According to HSE06 at r²SCAN's lattice, a P antisite on the In site in zinc-blende InP (charge +1, Td symmetry) (remark: the structure changed as it relaxed; the cell may be too small) has a mean separation of the defect's phosphorus atom from 4 neighbouring phosphorus atoms in a cell of 64 lattice sites sampled at one k-point of 2.346 Å.